Computed values

Within HSE06 hybrid DFT, V_Si near the interface of a pseudomorphic Ge film on Si(001) (0.7 Å into the Si from interface 1, at a site bonded to 2 Ge + 2 Si) (remark: one site in one model; one charge is only metastable; a nearby site is lower; a lower state of another sort isn't counted; this method missed its lab check) is found to have a vertical transition level relative to the Ge valence band maximum, q = 0 → -1 of 0.01 eV, an E_relax after vertical transition (0 → -1) of 0.16 eV, a vertical transition level relative to the Ge valence band maximum, q = -1 → 0 of -0.27 eV, an E_relax after vertical transition (-1 → 0) of 0.11 eV and an offset ΔQ of the potential energy minima in the configuration coordinate diagram, 0/-1 of 2.7 amu^½ Å.